Calculated properties

compound, space group, theory, remark, enthalpy of mixing ΔH_mix from the R3m end members SrPbSSe and SrPbSTe [meV atom⁻¹]
rhombohedral ordered SrPbSTe₀.₂₅Se₀.₇₅, R3m, OFR2, doubtful: it includes the strain energy of another functional's geometry, 9.361